compound & space group & system & measured & functional & remark & result \\
\hline
gaseous InHMeCl & - & name: chlorohydrido(methyl)indium & - & ωB97M-V//ωB97X-D3(BJ) & - & In 5p AO contribution to the excess-electron MO (optimized anion) 49 %; In 5s AO contribution to the excess-electron MO (optimized anion) 22 %; H 1s AO contribution to the excess-electron MO (optimized anion) 8 %; C 2p AO contribution to the excess-electron MO (optimized anion) 6 %; Cl 3p AO contribution to the excess-electron MO (optimized anion) 6 %; excess-electron orbital weight outside the occupied free-atom shells (relaxed anion) 7 % \\
a-In–Ga–Zn–O with cation ratio In:Ga:Zn = 1:3:6 & - & O atom (bonded to 2 In and 2 Zn; to 2 In and 1 Zn without the defect; 3.47 Å from the defect) at interstitial H (charge +1; as a hydroxyl; nearest metals Ga at 2.3 Å, Zn at 2.5 Å, In at 2.6 Å, In at 2.9 Å and Ga at 2.9 Å) & - & DFT-r2SCAN & such values missed their lab check; a learned potential made the glass & oxygen-17 quadrupolar coupling C_Q -2.74 MHz; EFG asymmetry parameter η 0.65 \\
splitting of adsorbed TiBr$_2$ into adsorbed TiBr and one bromine adatom on the silicon-terminated (210) face of TiSi (axis lengths b < c < a) & - & - & - & r2SCAN+rVV10//rev-vdW-DF2 & this method puts whole depositions too far uphill & Δ$_r$E for separately adsorbed species 0.96 eV \\
clean Cu(111) & - & reaction HfCl4 → HfCl3* + Cl* at a full inhibitor layer of hexafluoroacetylacetone (enol) (bound by Hhfac → C5HO2F6* + ½ H2; 2.7 per nm²), less one molecule per cell,, 1.48 nm² cell, gas at 10 Pa & - & transition-state theory on r2SCAN+rVV10 & not checked against measurements; the inhibitors move aside, over an unknown barrier; the product can fall back, so it assumes a further step that takes 1 s; with estimated vibrations & log10 of the net turnover frequency in s⁻¹ at 150 °C, neglecting competing reactions -0.7; log10 of the net turnover frequency in s⁻¹ at 250 °C, neglecting competing reactions -1.8; log10 of the net turnover frequency in s⁻¹ at 350 °C, neglecting competing reactions -3.4 \\
5-atom W nucleus on a Pt(111) substrate & - & lowest form found, unreacted with the surface & - & DFT-PBEsol & the same calculation in r2SCAN+rVV10 missed its lab check; rests on an intact structure that is metastable against reacting with the surface & average adatom–adatom binding energy per atom of the cluster, isolated-adatom reference (positive = attractive) 0.54 eV; dissociation energy for loss of one atom as an isolated adatom 0.63 eV; per-atom energy with the bulk metal as zero 1.54 eV; cohesive energy per atom of the adsorbed cluster, including its bonding to the surface, vs. free atoms (positive = bound) 7.60 eV; reaction energy for dissociation into adsorbed fragments of 3 and 2 atoms 1.59 eV \\
adsorbate reaction H$_2$* + F* ⟶ HF* + H* on the (111) surface of iridium & - & - & - & harmonic transition-state theory on optB88-vdW//rev-vdW-DF2 & the same calculation in rev-vdW-DF2 missed its lab check on barriers; a stray imaginary mode, so a lower structure may lie near; no saddle was found on the path & log10 k$_{fwd}$ (s⁻¹ per site, unit coverages) at 200 °C 13.0; log10 k$_{fwd}$ (s⁻¹ per site, unit coverages) at 300 °C 13.1; log10 k$_{fwd}$ (s⁻¹ per site, unit coverages) at 400 °C 13.1; log10 k$_b$ (s⁻¹ per site, unit coverages) at 300 °C 8.6 \\
(10$\bar{1}$0) surface of AlN with one NH$_2$ group bound to each outermost aluminum atom and one hydrogen atom to each outermost nitrogen atom & - & C atom (in C9H24HfN3; bonded to 3 H and C; one of 3 alike) of the adsorbed product of the step N-H* + Hf(NEtMe)4 → N-Hf(NEtMe)3* + HNEtMe, coverage 1.08 per nm² & - & r2SCAN ΔSCF on r2SCAN+rVV10 geometries & its lab check passed, but had no case like this; the product may have lower forms & carbon 1s ionisation energy referred to the adsorbate-free surface's vacuum level after calibration against a single measured line 288.58 eV \\
hexafluorobutadiene adsorbed on bare Co(0001) & - & coverage 1.19 per nm², intact & - & r2SCAN+rVV10 & this method missed its lab check & adsorption energy (negative if bound) -1.68 eV \\
clean (100) surface of TiN & - & F atom (bonded to Ti of the surface; one of 4 alike) of reacted SF6 (split into F2S (with no bond to the surface) and 4 × F (on Ti)), coverage 0.86 per nm² & - & r2SCAN ΔSCF on r2SCAN+rVV10 geometries & its lab check passed, but had no case like this; other products may be lower & F 1s core-level binding energy (CLBE, Fermi-level reference, aligned to one measured peak) 683.74 eV \\
MgAl2 & I41/amd & - & - & DFT-HSE06 & not checked against measurements & ρ₀λ product along a (constant mean free path approximation) 7.29 ×10⁻¹⁶ Ω m²; ρλ along the c axis at constant λ 8.24 ×10⁻¹⁶ Ω m²; orientation-averaged ρ₀λ figure of merit in the constant-mean-free-path approximation 7.58 ×10⁻¹⁶ Ω m² \\
low-density amorphous InGaZnO$_4$ (5.53 g/cm³) & - & Zn atom (bonded to 4 O; 3.15 Å from the defect) at interstitial H (charge +1; as a hydroxyl; nearest metals In at 2.5 Å, Zn at 2.6 Å, Zn at 2.8 Å, Ga at 2.9 Å and Zn at 3.2 Å) & - & LAK on r2SCAN geometries & such values missed their lab check; a learned potential made the glass & electric quadrupole interaction constant C_Q(⁶⁷Zn) 20.3 MHz \\
one Sb atom on free-standing monolayer 1H-MoS2 with three empty S columns about one ring & - & - & - & r2SCAN+rVV10 & this method missed its lab check & E$_b$ at the lowest-energy site, relative to the free atom (positive = bound) 4.36 eV; saddle-point energy for permeation relative to the free atom -2.83 eV; energy relative to bulk Sb at its deepest site -1.57 eV; ΔE$_{TS}$ for passing through the sheet (ref. bulk Sb) -0.04 eV; energy at the most stable site relative to an adatom on the pristine sheet -4.08 eV; E$_{TS}$ for penetration vs. adatom on the pristine sheet -2.56 eV \\
stack of pseudomorphic Si0.5Ge0.5 on Si(001) & - & interface 2 & - & DFT-r2SCAN & not checked against measurements & conduction band offset (CBM of Si less that of Si0.5Ge0.5) -0.14 eV \\
Si + Ta system (two neutral atoms in free space) & - & lowest electronic state found, relative to the separate atoms & - & scalar-relativistic Hartree-Fock & not checked against measurements & interatomic potential at 0.6 Å 795.5 eV; interatomic potential at 0.7 Å 469.1 eV; interatomic potential at 0.8 Å 295.0 eV \\
H-covered Si(001)-2×1 with rebonded SB steps & - & reaction Si3H8(g) + H* → Si2H5* + SiH4(g) (exchange with a surface group; the molecule's Si atom gives one of its own H atoms to the leaving group, and takes the surface's) at a surface Si atom that is rebonded to a step, 4.73 nm² cell & - & ωB97M-V//r2SCAN+rVV10 with a CCSD(T) cluster correction & not checked against measurements & E$_{ads}$ before reaction (negative = bound) -0.57 eV; ΔE$_{rxn}$ from the separated reactants to the separated products -0.49 eV; reaction energy excluding product desorption (separated reactants to adsorbed products) -0.81 eV; E$_{des}$ of the gaseous product 0.32 eV \\
cubic Al (aluminum) & No. 225 & (501) facet, unreconstructed, vicinal to (100) & Al (Fm-3m): mean surface energy = 1.14 J/m² (in ultra high vacuum or helium) & r2SCAN+rVV10 on rescaled PBEsol geometries & not checked against measurements & surface energy γ 1.3 J/m2 \\
gas-phase ion-pair formation e⁻ + Ge(OH)(hfac) → Ge(hfac)⁺ + OH⁻ + e⁻ & - & hfac: hexafluoroacetylacetonato & - & r2SCAN-D4//ωB97X-D3(BJ) & not checked against measurements & thermochemical reaction threshold ΔE(0 K) 9.32 eV \\
a-In–Ga–Zn–O with cation ratio In:Ga:Zn = 4:2:3 & - & O atom (neighbours Ga at 1.87 Å (which has 4 O), In at 2.13 Å (4 O), In at 2.16 Å (5 O); 2.76 Å from the defect) at an O vacancy (charge 0; the missing O was bonded to 1 In, 1 Ga and 2 Zn; nearest metals Ga at 1.7 Å, Zn at 1.9 Å, Zn at 2.0 Å, In at 2.9 Å and Ga at 3.2 Å) & - & HSE06 on r2SCAN geometries & such values missed their lab check; a learned potential made the glass; the sign means little, as η is near 1 & oxygen-17 quadrupolar coupling C_Q 4.70 MHz; EFG asymmetry parameter η 0.98 \\
SiH3 adsorbed on bare Ge(100), with buckled dimers (p(2×2)) & - & coverage 0.78 per nm², intact & - & r2SCAN+rVV10 & - & surface distortion energy 0.65 eV; molecular deformation energy on adsorption 0.01 eV; interaction energy between the deformed adsorbate and the deformed surface -3.05 eV; nonlocal dispersion contribution to the adsorption energy -0.14 eV; ZPE change on adsorption 0.09 eV; harmonic wavenumber of the highest-frequency adsorbate mode 2217 cm^-1 \\
SiHOCH(CH3)2 adsorbed on Si-terminated C54-TiSi2(111) & - & - & - & rev-vdW-DF2 & - & Bader charge on the adsorbate (net) -0.04 e; Δφ on adsorption at 1.36 nm² per adsorbate -0.19 eV; highest adsorbate normal-mode frequency (harmonic approximation) 3022 cm^-1 \\
one Ir atom on free-standing pristine monolayer h-BN, at 4% biaxial tension & - & - & - & rev-vdW-DF2 on r2SCAN+rVV10 geometries & not checked against measurements & activation energy for penetration of the sheet from the site where it lands 3.55 eV \\
Br + La system (two neutral atoms in free space) & - & lowest electronic state found, relative to the separate atoms & - & scalar-relativistic PBE0 & not checked against measurements & interatomic potential at 1.3 Å 76.98 eV; interatomic potential at 1.4 Å 52.11 eV; interatomic potential at 1.5 Å 35.00 eV; interatomic potential at 1.6 Å 22.80 eV; interatomic potential at 1.8 Å 8.033 eV; interatomic potential at 2 Å 0.775 eV \\
the gas-phase dissociative ionization e⁻ + SiHCl2Br → SiHClBr + Cl⁺ + 2 e⁻ & - & - & - & ωB97M-V//ωB97X-D3(BJ) & not checked against measurements & thermochemical reaction threshold ΔE(0 K) 17.72 eV \\
the Σ57 (558)[1-10] symmetric tilt grain boundary in bcc W & - & - & - & PBEsol + Landauer transport & the same calculation in r2SCAN missed its lab check & areal resistance 1.09 fΩ m²; average electron reflection coefficient 50.2 %; conductance per area from the Landauer formula 0.4591 ×10¹⁵ S/m² \\
a-In–Ga–Zn–O with cation ratio In:Ga:Zn = 1:1:2 & - & Zn atom (neighbours O at 1.90, 1.92, 2.00 and 2.06 Å; nearest metal Zn at 2.76 Å; 4.83 Å from the defect) at an O vacancy (charge +1; the missing O was bonded to 1 In, 1 Ga and 2 Zn; nearest metals In at 1.8 Å, Zn at 2.4 Å, Zn at 2.4 Å, Ga at 2.7 Å and Zn at 3.4 Å) & - & DFT-r2SCAN & a learned potential made the glass; this form is never the stable one in HSE06 & spin-up minus spin-down s-electron count in the atomic PAW sphere 0.002 electrons; p-orbital spin population in the atom's PAW sphere 0.002 electrons; n$_d$↑ − n$_d$↓ in the atom's PAW sphere 0.002 electrons \\
Ru at the Σ5 (310)[001] symmetric tilt grain boundary in fcc Rh & - & 1.09 solute atoms per nm² & - & DFT-PBEsol & the same calculation in r2SCAN missed its lab check & energy change on moving the solute from its most stable bulk Rh site to the most stable segregation site (negative if bound) -0.09 eV \\
amorphous MoO$_3$, OH coverage 4.1 nm⁻² (native MoOx model) & - & reaction [C4H9S]* + MoO2Cl2 → Cl* + [C4H9S]MoO2Cl at a full inhibitor layer of butanethiol (bound by BuSH + OH* → C4H9S* + H2O; 4.1 per nm²), 1.46 nm² cell, gas at 10 Pa & - & transition-state theory on optB88-vdW//r2SCAN+rVV10 & not checked against measurements; no saddle was found; one patch of a glass that a learned potential made; the products lie above the transition state; with estimated vibrations & log10 of the net turnover frequency in s⁻¹ at 250 °C, neglecting competing reactions -9.7; log10 of the net turnover frequency in s⁻¹ at 400 °C, neglecting competing reactions -6.3; log10 of the net turnover frequency in s⁻¹ at 550 °C, neglecting competing reactions -4.1 \\
epsilon-TiH2 & I4/mmm & r2SCAN structure & - & r2SCAN + Boltzmann transport with a constant mean free path & this method missed its lab check; the bands' parts of the mean Hall coefficient nearly cancel, so unequal scattering could change even its sign & 295 K ordinary Hall coeff. (low field, B along a, − for electrons, + for holes) -1.00 ×10⁻¹⁰ m³/C; ordinary weak-field Hall coefficient at 295 K with the field along the c axis (negative for electron-like carriers) -6.18 ×10⁻¹⁰ m³/C; orientation-averaged normal Hall coefficient at 295 K (low field, negative for n-type conduction) -2.73 ×10⁻¹⁰ m³/C \\
amorphous In-Ga-Zn oxide (In:Ga:Zn = 3:1:1) & - & O atom (neighbours Ga at 1.95 Å (which has 4 O), In at 2.15 Å (5 O), In at 2.18 Å (5 O), In at 2.25 Å (6 O)), defect-free, quenched sample 4, 1 eV broadening, energy scale calibrated to ZnO's measured peak & - & r2SCAN with a full core hole & not checked against measurements; a learned potential made the glass & O K-edge absorption cross section at the 1st of 3 peaks 1.27 Mb; maximum cross-section σ$_{max}$ of O K-edge absorption peak 2 of 3 0.69 Mb; σ$_{abs}$ at the 3rd of 3 O K-edge peaks 0.69 Mb \\
SiH2(NMe2)2 adsorbed on Ru(0001), with a quarter layer of O in hcp hollows (2×2) & - & coverage 0.99 per nm², intact & - & r2SCAN+rVV10 & at best metastable, as a reacted form is lower in r2SCAN+rVV10; a bond of the surface opens & surface distortion energy 2.62 eV; molecular deformation energy on adsorption 4.59 eV; interaction energy between the deformed adsorbate and the deformed surface -10.07 eV; nonlocal dispersion contribution to the adsorption energy -1.01 eV \\
am-In$_2$O$_3$ & - & O atom (bonded to 4 In; to 3 In without the defect; 3.97 Å from the defect) at interstitial H (charge -1; as a hydroxyl; nearest metals In at 2.6 Å, In at 2.7 Å, In at 2.8 Å, In at 2.8 Å and In at 3.1 Å) & - & LAK on r2SCAN geometries & such values missed their lab check; a learned potential made the glass; it may ionize in a larger cell; metals trap two of the electrons, and in HSE06 such forms are almost never as stable as charge +1; includes a lasting rearrangement of the glass & oxygen-17 quadrupolar coupling C_Q 1.25 MHz \\
polar orthorhombic (Pca21) HfO2 & - & clamped to the polar phase's (101) plane at -3% biaxial strain, in its own lowest orientation & - & r2SCAN+rVV10 & not checked against measurements & calculated energy gap 5.0 eV \\